Task: estimate the rVV10 result for CoPt4Mo3 [Cmm2].
Answer: average DOS within approximately ±0.2 eV of the Fermi level 0.976 states/eV per atom

Q: What does r2SCAN give for Co3AsO8 [R-3m] (P = 20 GPa)?
A: The length of lattice vector a is 5.290 angstrom, the c-axis length is 13.37 angstrom, the theoretical density is 5.837 g/cm³, the average nearest-neighbor distance is 1.822 angstrom, the minimum first-shell distance around O is 1.819 angstrom and the longest O–neighbour distance in the first coordination sphere is 1.856 angstrom.

Task: estimate the OFR2 result for Nb3TiCN3 [P3m1] ((0001) in-plane biaxial strain of +0.8%).
Answer: average DOS within approximately ±0.2 eV of the Fermi level 0.440 states/eV per atom, energy relative to the unstrained structure 1.154 meV/atom and mean biaxial stress (tension positive) 2.219 GPa

Task: estimate the GAM result for Zr5C4 [R-3m].
Answer: average DOS within approximately ±0.2 eV of the Fermi level 0.443 states/eV per atom